Simulation summary

Formula & Space group & System & Theory & Remark & Formation energy [eV] \\
\hline
Ag$_{3}$Pt$_{2}$La & P6/mmm & Ag$_\text{Pt}^{0}$, 36-atom cell, μ$_{i}$ = μ$_{i}$(pure element) & optB86b-vdW & doubtful: it includes the strain energy of another functional's geometry & 0.5 \\
InCuNi$_{2}$ & I$\bar{4}$m2 & Va$_\text{Cu}^{0}$, 32-atom cell, μ$_{i}$ = μ$_{i}$(pure element) & SevenNet-0 (machine-learned potential) & - & 0.4 \\
GaMnCuS$_{3}$ & P1 & Va$_\text{S}^{0}$ (next to 1 Cu, 1 Ga and 2 Mn), 36-atom cell, μ$_{i}$ = μ$_{i}$(pure element) & SOGGA & doubtful: it includes the strain energy of another functional's geometry & 3.1 \\
MgZn7S5Se3 & P3m1 & neutral Zn vacancy (site 3 of 7), 48-atom cell, from the pure elements & PET-OMAD-S (machine-learned potential) & - & 3.7 \\
CaCuPtGe2 & I-4m2 & neutral Pt-on-Ge antisite, 25-atom cell, from the pure elements & r²SCAN & - & 0.0 \\
Rb3NbSe3Te & R3m & neutral Rb interstitial, 32-atom cell, from the pure elements & r²SCAN & - & 0.3 \\
MoW$_{4}$Ge$_{5}$Si$_{5}$ & Cm & W$_\text{Si}^{0}$ (site 4 of 5), 30-atom cell, μ$_{i}$ = μ$_{i}$(pure element) & rev-vdW-DF2 & doubtful: it includes the strain energy of another functional's geometry & 3.1 \\
CaBi2S4 & - & neutral S vacancy (6-fold site) in a sheet, 28-atom cell, from the pure elements & LDA & doubtful: it includes the strain energy of another functional's geometry & 3.1 \\
NiPd$_{7}$ & Fm$\bar{3}$m & Va$_\text{Pd}^{0}$ (next to 12 Pd), supercell size: 32 atoms, chemical potential limit: Ni-rich & MACE-MPA-0 (machine-learned potential) & - & 1.3 \\
Ga$_{4}$B$_{3}$P$_{7}$ & Cm & Va$_\text{P}^{0}$ (site 5 of 7), 42-atom cell, μ$_{i}$ = μ$_{i}$(pure element) & PBEsol+D3 & doubtful: it includes the strain energy of another functional's geometry & 2.9 \\
Hg$_{4}$SSe$_{2}$Te & I$\bar{4}$2m & Hg$_\text{Se}^{0}$, 32-atom cell, μ$_{i}$ = μ$_{i}$(pure element) & vdW-DF3-opt2 & - & 1.6 \\
Zn$_{3}$NiPt$_{2}$La$_{3}$ & P$\bar{6}$2m & Pt$_\text{i}^{0}$, 27-atom cell, μ$_{i}$ = μ$_{i}$(pure element) & mBEEF & doubtful: it includes the strain energy of another functional's geometry & -0.6 \\
VB$_{2}$F$_{8}$ & C2/m & Cu$_\text{i}^{0}$, 33-atom cell, μ$_{i}$ = μ$_{i}$(pure element) & rVV10 & - & 3.3 \\
TiHf$_{3}$O$_{8}$ & P$\bar{4}$3m & Ti$_\text{i}^{0}$, 24-atom cell, μ$_{i}$ = μ$_{i}$(pure element) & HSE06 & - & 2.3 \\
AlGa$_{2}$In$_{5}$N$_{8}$ & P3m1 & Va$_\text{N}^{0}$ (site 7 of 8), 48-atom cell, μ$_{i}$ = μ$_{i}$(pure element) & r2SCAN+D3(BJ) & - & 1.8 \\
InPt$_{4}$Ba & F$\bar{4}$3m & He$_\text{i}^{0}$, 24-atom cell, μ$_{i}$ = μ$_{i}$(pure element) & MACE-MPA-0 (machine-learned potential) & doubtful & 0.3 \\